Calculations on gaseous B(NMe2) with PBE0-D3(BJ) yield a B-N distance (centre to ligand) of 1.371 Å, an intrinsic atomic orbital charge on the central B of 0.00 e and a Bader charge on the central B of 0.76 e.

With r²SCAN+rVV10 on rescaled PBEsol geometries, we obtain for the molybdenum impurity atom on the (111) facet of copper (Fm-3m, No. 225) (unreconstructed vicinal (332) surface, close-packed B-type steps (triangular microfacet), terrace width 11.7 Å, one Mo atom per 7.6 Å of step length) (remark: not checked against measurements; a single point with large forces left, so relaxing it would change the energy; relaxed with another moment than this method's; a lower electronic state may be missing) a binding energy to the step (from its best terrace site to its best step site, positive if it gathers at steps) of 0.26 eV, a change in the step energy per length (on moving the Mo from the terrace to the step) of -35 meV/Å, a log10 of the ratio of its best step site's occupancy to its best terrace site's (dilute Boltzmann estimate at 25 °C) of 4.4, a log10 of the ratio of its best step site's occupancy to its best terrace site's (dilute Boltzmann estimate at 200 °C) of 2.8 and a log10 of the ratio of its best step site's occupancy to its best terrace site's (dilute Boltzmann estimate at 400 °C) of 2.0.

Calculations on a vacancy on the O sublattice of monoclinic zirconia (1×10²⁰ cm⁻³ of +2 charged defects on 4-coordinated O sites, within the RTA at 300 K, excluding scattering by free electrons and holes) with HSE06 (partly with r²SCAN force constants) + T-matrix and Boltzmann transport (remark: the same calculation in r2SCAN missed its lab check on dopants that give free carriers; the defect's scattering is probably a little low; the host's anharmonic force constants fit less well than usual; a lower structure may have been missed; this charge state may not be the stable one) yield a phonon frequency (below which 50% of the heat is carried) of 2.6 THz and a phonon mean free path (below which 50% of the heat is carried) of 31 nm.

With CCSD(T)//ωB97X-D3(BJ), we obtain for gaseous PCl2(OEt) (name: dichloro(ethoxy)phosphine) (remark: not checked against measurements) a vertical ionization energy of 10.14 eV, an adiabatic ionization energy of 9.23 eV, an adiabatic electron affinity of 0.79 eV and an anion vertical detachment energy of 3.09 eV.

With r²SCAN+rVV10, we obtain for Hf0.5Zr0.5O2 in the orthorhombic Pbcn structure with 6.25% Ti substitution on the cation sublattice (σ = 0, single SQS configuration, Hf15Zr15Ti2O64) (remark: not checked against measurements) a shortest edge of the pseudocubic cell of 4.933 Å, a middle edge of the pseudocubic cell of 5.178 Å and a longest edge of the pseudocubic cell of 5.664 Å.

Calculations on the reaction Me-amd* + N2H4* → HMe-amd* + NH2NH* on Ir(111) (HMe-amd: N,N'-dimethylacetamidine, Me-amd: N,N'-dimethylacetamidinate) with RPBE//rev-vdW-DF2 (remark: the barrier may be too low, as DFT didn't follow the whole path) yield an activation barrier from the separately adsorbed reactants of 0.82 eV.

With r²SCAN ΔSCF on HSE06 geometries, we obtain for an Al atom (bonded to 1 F at 1.73 Å and 3 O at 1.74 to 1.75 Å; bonded to the added F; 3.7 Å into the amorphous Al2O3 from the interface) at an O vacancy with added F (charge +1; 2.3 Å into the amorphous Al2O3 from the interface) in a stack of amorphous Al2O3 on amorphous InGaZnO4 (remark: atoms' shifts narrowly missed their lab check; one small model of the interface; the frozen core made Al's shifts 12% off in test molecules) a core-level Al 2p binding-energy shift (relative to the same atom without the defect) of 0.69 eV.

Calculations on a 2 QL α-In2Se3 film (AbBcA BaCcB from bottom to top, four-coordinate sides on the outside) (strain: +2% biaxial, stacking order: bottom → top, anions: uppercase) with DFT-LDA (remark: not checked against measurements) yield a calculated band gap of 0.3 eV.